DFT results

crystal  system  theory  O 2p share of the orbital emptied by vertical ionization [%]  H 1s share of the orbital emptied by vertical ionization [%]  C 2p share of the orbital emptied by vertical ionization [%]  F 2p share of the orbital emptied by vertical ionization [%]  root-mean-square radius of the orbital emptied by vertical ionization [Å]
gaseous SiF3(OMe)  name: trifluoro(methoxy)silane  ωB97M-V//ωB97X-D3(BJ)  67  15  10  5  1.4